Computed values

When a Si dopant on a Hf site paired with an Y dopant on a Hf site in baddeleyite-type HfO2 (charge 0, spin 1/2, about C1 symmetry, nucleus: Hf with 7 O at 2.02 to 2.32 Å, 2.12 Å from the atom with the most spin) is calculated with PBEsol on HSE06 geometries (remark: a lower, rearranged state exists; the isotropic part lacks core polarization), the isotropic component of the ¹⁷⁷Hf hyperfine tensor is -9.54 MHz and the ¹⁷⁷Hf anisotropic hyperfine parameter b (A∥ = a + 2b) is 0.64 MHz.